Computed values

Formula; Space group; Case; Method; Remark; Result
RuNiCuAl2; #107; uniaxial [110] strain of +2.4%, laterally clamped; OFR2; -; electronic density of states near the Fermi level (within about 0.2 eV) 0.455 states/eV per atom
Y3Ru2Au; #123; -; r²SCAN+rVV10; -; electronic density of states near the Fermi level (within about 0.2 eV) 0.488 states/eV per atom
TaCoGe; #129; uniaxially strained by +0.75% along [001]; r2SCAN meta-GGA; without LO-TO splitting; highest optical phonon frequency at Γ 324 cm⁻¹
Hf2H4SeS3; Cm; -; RPA@r²SCAN; doubtful: the cell and its end members may not have kept one structure; E_mix (ref. HfH2Se2 and HfH2S2, both C2/m) 3.120 meV atom⁻¹
MgZrZnSn; Pmmm; -; PET-MAD-S 1.6 (machine-learned potential); without LO-TO splitting; highest optical phonon frequency at Γ 289 cm⁻¹
Mg2Pd3Sn; #164; -; DFT-LDA; -; electronic density of states near the Fermi level (within about 0.2 eV) 0.353 states/eV per atom
Sr2CaInN3; P4/mmm; -; BEEF-vdW; -; electronic density of states near the Fermi level (within about 0.2 eV) 0.270 states/eV per atom
delafossite cuprous aluminate; #166; ε_biax = +1.5% in the (10-10) plane, all other strains zero; PET-OMat-S (machine-learned potential); -; min. optical phonon freq. at Γ (imag. as negative) 152.3 cm⁻¹
Y5ScC4; C2/m; -; DFT (PBEsol); -; enthalpy of formation -0.3 eV atom⁻¹
BaCaAu2Ag2; #164; -; DFT-LDA; -; atomic volume 24 Å³/atom
MgNi2Cu3; P6/mmm; -; HSE06 hybrid DFT; -; atomic volume 13 Å³/atom
ZrAuGe2; #129; -; MACE-MPA-0 (machine-learned potential); -; "elastic tensor component C44 58.44 GPa; polycrystalline Poisson's ratio ν (Hill average) 0.298; longitudinal sound velocity v_l (polycrystalline) 4.671 km/s; transverse sound velocity v_t of the polycrystalline aggregate 2.505 km/s; elastic-constant Debye temperature T_D 316.2 K"